First-principles data

MgYSn₂ in P4/mmm by PET-OMat-S (machine-learned potential) -> bulk modulus K 56 GPa
LaSeF in P6̄m2 by PET-OMAD-S (machine-learned potential) -> bulk modulus K 63 GPa